Computed values

β-Si₃N₄(0001) terminated with 6.0 NH₂ and 6.0 NH groups per nm², reaction N-SiH2(NEt2)* + NH2 → N-SiH2(NH2)* + NEt2 (ligand's substitution by a radical; following N-H* + SiH2(NEt2)2 → N-SiH2(NEt2)* + HNEt2; the grafted Si is bonded to one NH of the surface), A = 1.50 nm² per surface cell | transition-state theory on RPBE//r2SCAN+rVV10 (remark: not checked against measurements) | decadic logarithm of the rate per available site in 1/s, from the gas phase over the barrier, at 1 Torr and 100 °C: -5.5 | decadic logarithm of the rate per available site in 1/s, from the gas phase over the barrier, at 1 Torr and 200 °C: -3.9 | decadic logarithm of the rate per available site in 1/s, from the gas phase over the barrier, at 1 Torr and 300 °C: -2.9 | decadic logarithm of the rate per available site in 1/s, from the gas phase over the barrier, at 1 Torr and 400 °C: -2.1
(100) face of β-ZrF₄, ligand transfer F* + SiCl4 → Cl* + SiFCl3, which hands Cl to a top Zr atom (originally bonded to 6 F; already with 1 Cl in place of as many F), surface area of 1.54 nm² per cell | transition-state theory on rev-vdW-DF2//r2SCAN+rVV10 (remark: r2SCAN+rVV10 missed its lab check on barriers) | log10 of the rate in s⁻¹ at which a free site reacts over the barrier with the gas at 1 Torr, 150 °C: -7.1 | log10 of the rate in s⁻¹ at which a free site reacts over the barrier with the gas at 1 Torr, 250 °C: -5.7 | log10 of the rate in s⁻¹ at which a free site reacts over the barrier with the gas at 1 Torr, 350 °C: -4.7 | base-10 logarithm of the forward rate constant in s⁻¹ at 150 °C, with the adsorbed state as the initial state: 0.8 | base-10 logarithm of the forward rate constant in s⁻¹ at 250 °C, with the adsorbed state as the initial state: 2.8 | base-10 logarithm of the forward rate constant in s⁻¹ at 350 °C, with the adsorbed state as the initial state: 4.2
unpassivated ZrN(100) surface, etch step CF4(g) → CF3 (on 2 Zr) + F (on 1 Zr) (CF4 breaking its C-F bond), surface area of 1.36 nm² per cell | transition-state theory on r2SCAN+rVV10 (remark: not checked against measurements; its electronic state is in doubt) | log10 of the rate in s⁻¹ at which a free site reacts over the barrier with the gas at 1 Torr, 25 °C: -2.4 | log10 of the rate in s⁻¹ at which a free site reacts over the barrier with the gas at 1 Torr, 250 °C: 0.0 | log10 of the rate in s⁻¹ at which a free site reacts over the barrier with the gas at 1 Torr, 600 °C: 1.6 | base-10 logarithm of the forward rate constant in s⁻¹ at 25 °C, with the adsorbed state as the initial state: 2.7 | base-10 logarithm of the forward rate constant in s⁻¹ at 250 °C, with the adsorbed state as the initial state: 7.2 | base-10 logarithm of the forward rate constant in s⁻¹ at 600 °C, with the adsorbed state as the initial state: 9.7
amorphous SiO₂ with a surface F coverage of 4.1 nm⁻², etch step (*O)SiF3 + HF(g) → *OH + SiF4(g) (HF breaking the last Si-O back bond; once the site has reacted with 2 HF), at the silicon atom originally bound to fluorine at 1.56, 1.57 and 1.57 Å and to oxygen at 1.60 Å, with the 1.60 Å bond being cleaved, 1.45 nm² slab model | transition-state theory on r2SCAN+rVV10 (remark: this method missed its lab check on barriers; one patch of a glass that a learned potential made; one site of one small amorphous model; the surface is metastable, as it has a lower form) | log base 10 of the number of barrier crossings per second per open site from the gas at 25 °C and 1 Torr: -7.6 | log base 10 of the number of barrier crossings per second per open site from the gas at 250 °C and 1 Torr: -3.5 | log base 10 of the number of barrier crossings per second per open site from the gas at 600 °C and 1 Torr: -1.2 | log10 of the forward rate constant (s⁻¹) at 25 °C, starting from the adsorbed reactant: -4.4 | log10 of the forward rate constant (s⁻¹) at 250 °C, starting from the adsorbed reactant: 2.4 | log10 of the forward rate constant (s⁻¹) at 600 °C, starting from the adsorbed reactant: 5.9
otherwise Cl-covered Ge(001)-2×1, reaction SiHCl3(g) → SiCl3* + H* (dissociative adsorption) at the two atoms of one dimer (bare Ge and bare Ge), 2.56 nm² cell | transition-state theory on RPBE//r2SCAN+rVV10 (remark: r2SCAN+rVV10 missed its lab check on barriers) | decadic logarithm of the rate per available site in 1/s, from the gas phase over the barrier, at 1 Torr and 300 °C: -11.3 | decadic logarithm of the rate per available site in 1/s, from the gas phase over the barrier, at 1 Torr and 400 °C: -9.5 | decadic logarithm of the rate per available site in 1/s, from the gas phase over the barrier, at 1 Torr and 500 °C: -8.1
(0001) surface of α-Al₂O₃, hydroxylated with 15.3 bridging OH per nm², reaction O-H* + InCp → O-In* + CpH (first ligand exchange), in-plane supercell area of 1.37 nm² | transition-state theory on rev-vdW-DF2//r2SCAN+rVV10 (remark: r2SCAN+rVV10 missed its lab check on barriers) | decadic logarithm of the rate of passage over the barrier (s⁻¹ per empty site) starting from gas at 1 Torr and 100 °C: -6.9 | decadic logarithm of the rate of passage over the barrier (s⁻¹ per empty site) starting from gas at 1 Torr and 200 °C: -5.1 | decadic logarithm of the rate of passage over the barrier (s⁻¹ per empty site) starting from gas at 1 Torr and 300 °C: -3.9 | decadic logarithm of the rate of passage over the barrier (s⁻¹ per empty site) starting from gas at 1 Torr and 400 °C: -3.0 | log_10 k(100 °C) for barrier crossing by the adsorbed reactant (k in s⁻¹): -1.5 | log_10 k(200 °C) for barrier crossing by the adsorbed reactant (k in s⁻¹): 1.5
H-terminated Si(111), reaction GeH3SiH3(g) + H* → SiH3* + GeH4(g) (exchange with a surface group; the molecule's Si atom gives one of its own H atoms to the leaving group, and takes the surface's) at a surface Si atom, in-plane supercell area of 1.15 nm² | transition-state theory on r2SCAN+rVV10 (remark: not checked against measurements) | decadic logarithm of the rate of passage over the barrier (s⁻¹ per empty site) starting from gas at 1 Torr and 400 °C: -10.6 | decadic logarithm of the rate of passage over the barrier (s⁻¹ per empty site) starting from gas at 1 Torr and 600 °C: -7.6 | decadic logarithm of the rate of passage over the barrier (s⁻¹ per empty site) starting from gas at 1 Torr and 800 °C: -5.6 | decadic logarithm of the rate of passage over the barrier (s⁻¹ per empty site) starting from gas at 1 Torr and 1000 °C: -4.2 | log_10 k(400 °C) for barrier crossing by the adsorbed reactant (k in s⁻¹): -1.6
otherwise H-covered diamond(001)-2×1, reaction C2H4(g) → C2H4* (addition to dangling bonds; one C atom bonds to each site) at the two atoms of one dimer (bare C and bare C), A = 1.01 nm² per surface cell | transition-state theory on HSE06-D3(BJ)//r2SCAN+rVV10 (remark: r2SCAN+rVV10 missed its lab check on barriers) | decadic logarithm of the rate per available site in 1/s, from the gas phase over the barrier, at 1 Torr and 700 °C: -5.8 | decadic logarithm of the rate per available site in 1/s, from the gas phase over the barrier, at 1 Torr and 900 °C: -4.4 | decadic logarithm of the rate per available site in 1/s, from the gas phase over the barrier, at 1 Torr and 1100 °C: -3.4